First-principles data

| Crystal | Symmetry | System | Functional | Isotropic surface stress f (tensile positive) [N/m] |
|---|---|---|---|---|
| SrCuSb | P63/mmc | (10-10) surface, ending in Cu (out of CuSb) over Sb (out of CuSb) and 2 Sr | r2SCAN+rVV10 | -0.3 |